{"formula": "Cu3Pt/Cu(111) at −2% strain, 150 °C", "xc": "RPBE harmonic vibrations", "C-O bond stretching frequency of CO in the on-top position [cm⁻¹]": 2052}
{"formula": "Pt3Sn/Re/Pt(111) at −2% strain, 150 °C", "xc": "RPBE harmonic vibrations", "C-O bond stretching frequency of CO in the on-top position [cm⁻¹]": 2052}
{"formula": "Ni(111)-supported Ni₃Ru at a temperature of 0 °C", "xc": "RPBE harmonic vibrations", "C-O bond stretching frequency of CO in the on-top position [cm⁻¹]": 2007}
{"formula": "Rh/Ir(111) at +1.5% strain, 120 °C", "xc": "RPBE harmonic vibrations", "C-O bond stretching frequency of CO in the on-top position [cm⁻¹]": 2019}
{"formula": "Ir₃Sn-covered Ir(111) subjected to +1% strain at T = 150 °C", "xc": "RPBE harmonic vibrations", "C-O bond stretching frequency of CO in the on-top position [cm⁻¹]": 2025}
{"formula": "(111) facet of Rh at T = 285 °C", "xc": "RPBE harmonic vibrations", "C-O bond stretching frequency of CO in the on-top position [cm⁻¹]": 2027}
{"formula": "Pd₃Ag-covered Ru(0001) subjected to −1.5% strain at T = 120 °C", "xc": "RPBE harmonic vibrations", "C-O bond stretching frequency of CO in the on-top position [cm⁻¹]": 2044}
{"formula": "Ni₃Zn overlayer on Co/Ni(111) (+2% strain, 300 °C)", "xc": "RPBE harmonic vibrations", "C-O bond stretching frequency of CO in the on-top position [cm⁻¹]": 2027}
{"formula": "Pt₃Sn overlayer on Ir/Re(0001) (+1% strain, 250 °C)", "xc": "RPBE harmonic vibrations", "C-O bond stretching frequency of CO in the on-top position [cm⁻¹]": 2058}